First-principles data

La2Ag3Al (Fmmm)
functional: PBEsol
wavenumber of the lowest-lying optical phonon at the Brillouin zone centre (negative if imaginary): -53.44 cm-1

S5 Se1 Ti2 Zr1 (Cm)
functional: HSE12
theoretical lowest direct bandgap: 1.724 eV